Simulation summary

Within GGA-PBE, BaNi2Al9 (P6/mmm, No. 191) is found to have a D(E) averaged from about 0.4 eV below to about 0.4 eV above EF of 0.347 states/eV per atom. Within GGA-PBEsol, Mg2Cd2SeTe3 (Cm, No. 8) is found to have a ΔEf of -0.66 eV/atom. Within GGA-PBEsol, LiAg (R-3m, No. 166) is found to have a D(E) averaged from about 0.2 eV below to about 0.2 eV above EF of 0.326 states/eV per atom and a Fermi velocity averaged over the Fermi surface of 10.23 10⁵ m/s. Experiment gives bulk PdTe (NiAs type, P63/mmc) a band gap of 0 eV (a metal, no gap). the (11-20) NiAs-type PdTe surface (film thickness 10.5 Å) was studied in WC, where its theoretical band gap equals 0.00 eV. the (11-20) Li2NbBiO6 surface (R-3, No. 148) (film thickness 10.4 Å) was studied in GGA-PBEsol, where its ionization potential (IP) equals 7.19 eV. A Si-on-As substitution (site 2 of 2) in KNaMg2As2 (Pmm2, No. 25) (biaxial ε∥ = -1.5% on (100), doping level 1/8) was studied in WC (remark: doubtful: it includes the strain energy of another functional's geometry), where its energy of substitution equals 2.45 eV. Within HSE06@PBE, a (0001) film of Si3N4 (approximately 7 Å thick, with As on the outermost N sites) is found to have a theoretical direct band gap of 2.004 eV. Neutral interstitial F in GeSi2 (P-3m1, No. 164) (24-atom supercell, Si-rich conditions) was studied in GGA-PBEsol, where its energy of formation equals -1.62 eV.